- unsupported (101) nanosheet comprising 8 cationic layers of orthorhombic Pca21-HfO2, polarization along c, NH substituted for O on both surfaces, 3 per surface per 36 Å² cell: r2SCAN+rVV10 (remark: not checked against measurements; it may have no barrier to the lower form; sensitive to the arrangement of H; only metastable) vacuum level difference between the polar faces (positive minus negative) -1.85 eV, change in ionization potential relative to the bare film (from the bulk VBM, averaged over both surfaces) -0.88 eV
- unsupported (001) nanosheet comprising 3 cationic layers of orthorhombic Pca21-Hf0.5Zr0.5O2, polar axis: c, ordering: alternate Hf and Zr planes, cell area: 26 Å², adsorbed per face: 2 H2O/cell, positive-to-negative face transfer: 1 H⁺/cell: r2SCAN+rVV10 (remark: not checked against measurements; sensitive to the arrangement of H) vacuum level difference between the polar faces (positive minus negative) 0.46 eV, change in ionization potential relative to the bare film (from the bulk VBM, averaged over both surfaces) -1.59 eV